Q: What does HSE06 give for W-for-Ti substitution at the TiSi/Si interface, TiSi(101) ∥ Si(001) (sheet concentration of 1.69×10¹⁴ atoms/cm²) (remark: an idealized interface; the same calculation in r2SCAN failed its lab check)?
A: The segregation energy (from the interior of TiSi) is -0.13 eV and the shift of the electron barrier (doped less clean) is -0.10 eV.